PBEsol predicts that Ca and Si co-doped wurtzite GaN (8.33% and 8.33% of cation sites, respectively) ((0001) film, equibiaxial strain +2%, one SQS realization, cell contents Ga40Ca4Si4N48) (remark: not checked against measurements) has a lattice constant a of 3.270 Å and a lattice constant c of 5.155 Å.
LDA gives TiO2 in the rutile structure with Nd on 1 of the Ti sites and H on 1 of the interstitial sites in 8 formula units (most stable ordering identified (P1), optimized at zero stress, undistorted rutile axes labeled so that a ≤ b) (remark: not checked against measurements; the rutile cell is partly reconstructed) a lattice constant a of 4.634 Å, a lattice constant b of 4.764 Å, a lattice constant c of 3.015 Å, a volume per formula unit of 33.18 Å³ and a largest deviation of a cell angle from 90° of 4.3 degrees.
r2SCAN predicts that Sr and Zr co-doped wurtzite AlN (25% and 25% of cation sites, respectively) (fully relaxed, single Al24Sr12Zr12N48 SQS) (remark: not checked against measurements) has a lattice constant a of 3.473 Å and a lattice constant c of 5.276 Å.
r2SCAN gives zincblende Al0.75Sc0.25N with 6.25% Zr and 2.08% charge-compensating vacancies on the cation sublattice (fully relaxed, single Al32Sc12Zr3N48 SQS) (remark: not checked against measurements) a lattice constant a of 4.543 Å.
r2SCAN+rVV10 predicts that Zn and Hf co-doped wurtzite AlN (12.5% and 12.5% of cation sites, respectively) (fully relaxed, single Al36Zn6Hf6N48 SQS) (remark: not checked against measurements) has a lattice constant a of 3.192 Å and a lattice constant c of 5.017 Å.
PBEsol gives B:AlN (layered hexagonal, held planar, 16.7 cat.% B, full dopant columns along [0001]) (variable-cell relaxation to zero stress, Al40B8N48 supercell) (remark: not checked against measurements) a lattice constant a of 3.155 Å and a lattice constant c of 4.278 Å.
LDA predicts that rock-salt AlN with 12.5% Ge substitution and 4.17% compensating cation vacancies (both per cation site) (fully relaxed, single Al40Ge6N48 SQS) (remark: not checked against measurements) has a lattice constant a of 4.029 Å.
r2SCAN gives D88 Si3Zr5 a lattice constant a of 7.997 Å and a lattice constant c of 5.571 Å. When it is measured, a = 7.87, c = 5.547 Å (Mn5Si3 type).